| Crystal | Case | Method | Remark | Adsorption energy of the pre-reaction complex (negative if exothermic) [eV] | Product energy relative to the separated reactants [eV] |
|---|---|---|---|---|---|
| amorphous SiO2 with 4.1 F per nm² | etch step (*O)2SiF2 + CH3F(g) → (*O)SiF3 + *OCH3 (CH3F breaking the Si-O back bond), at the Si that starts bonded to F at 1.56, F at 1.58, O at 1.60 and O at 1.61 Å, whose 1.61 Å bond breaks, 1.45 nm² cell | rev-vdW-DF2//r2SCAN+rVV10 | not checked against measurements; one patch of a glass that a learned potential made; one site of one small amorphous model; the surface is metastable, as it has a lower form | -0.29 | -0.24 |